Computed values

## bare Ir(111), band of the Al-Cl stretch of Cl bonded to Al (one mode per cell) at the reacting site after the step AlCl3 → AlCl2* + Cl*, 1.0 nm² cell
r²SCAN+rVV10 results
remark: the product may have lower forms
d$_{avg}$ of the bonds involved in the stretching mode: 2.091 Å
Cartesian force constant of the bonded pair projected onto the bond axis: 14.7 eV/Å²

## clean Ru(0001), band of the symmetric W-F stretch of F bonded to Ru and W (one mode per cell) at the reacting site after the step WF6 → WF5* + F*, supercell cross-section 1.0 nm²
DFT-PBEsol results
remark: the product may have lower forms
d$_{avg}$ of the bonds involved in the stretching mode: 1.970 Å

## α-cristobalite SiO2(101) with 4.9 single silanols per nm², band of the antisymmetric Si-O stretch of O bonded to two Si and Y (one mode per cell) at the reacting site before the step Y-O-H* + HfCl4 → Y-O-HfCl3* + HCl (earlier: YCp3 binds at O-H and loses Cp as CpH, then H2O replaces the grafted group's Cp with OH, releasing CpH (twice)), 1.6 nm² cell
DFT-PBEsol results
remark: one OH had gained or lost an atom beforehand, which the equation doesn't show
d$_{avg}$ of the bonds involved in the stretching mode: 1.647 Å

## (110)-oriented silicon with hydrogen surface termination outside the reaction site, band of the antisymmetric Si-H stretch of SiH3 bonded to Si (one mode per cell) at the reacting site after the step Si2H6(g) → SiH3* + SiH3* (at two bonded surface atoms (bare Si and bare Ge)), supercell cross-section 1.3 nm²
r²SCAN+rVV10 results
remark: the product may have lower forms
d$_{avg}$ of the bonds involved in the stretching mode: 1.487 Å
Cartesian force constant of the bonded pair projected onto the bond axis: 16.4 eV/Å²

## germanium (100)-(2×1) surface with one OH group and one hydrogen atom per dimer and the groups lined up on one side of the row, band of the Ge-O stretch of O bonded to Ge and Hf (mixed with the Hf-O stretch of O bonded to Ge and Hf; the lower in wavenumber of 2 such; one mode per cell) at the reacting site after the step O-H* + Hf(NMe2)4 → O-Hf(NMe2)3* + HNMe2, supercell cross-section 1.3 nm²
DFT-PBEsol results
remark: another conformer than in r2SCAN+rVV10; the product may have lower forms
d$_{avg}$ of the bonds involved in the stretching mode: 1.775 Å

## amorphous InGaZnO$_{4}$ surface with 6.9 OH groups per nm², band of the O-H stretch of weakly hydrogen-bonded OH bonded to Ga (one mode per cell) at the reacting site before the step O-H* + WF6 → O-WF5* + HF, supercell cross-section 1.2 nm²
rev-vdW-DF2 results
remark: one small patch, and a learned potential made the glass
d$_{avg}$ of the bonds involved in the stretching mode: 0.974 Å

## β-Si3N4(0001) with 6.0 NH2 and 6.0 NH per nm², band of the antisymmetric N-C stretch of CH3 bonded to N (one mode per cell) at the reacting site after the step N-H* + SiMe2(NMe2)2 → N-SiMe2(NMe2)* + HNMe2, 1.5 nm² cell
r²SCAN+rVV10 results
remark: the product may have lower forms
d$_{avg}$ of the bonds involved in the stretching mode: 1.452 Å
Cartesian force constant of the bonded pair projected onto the bond axis: 20.7 eV/Å²